DFT results

Al5Pt4Ta (space group P4/mmm) was studied in DFT-HSE06 (remark: doubtful: it includes the strain energy of another functional's geometry), where its ΔE_f equals -0.95 eV per atom.
Pt2Mn (space group I41/amd) was studied in OFR2 (remark: doubtful: it includes the strain energy of another functional's geometry), where its ΔE_f equals -0.44 eV per atom.
Within DFT-r2SCAN, PdLi8 (space group I4/mmm) is found to have a ΔE_f of -0.12 eV per atom.
TaNTe (space group P4/nmm) was studied in HSE06+D3(BJ) (remark: doubtful: it includes the strain energy of another functional's geometry), where its ΔE_f equals -0.65 eV per atom.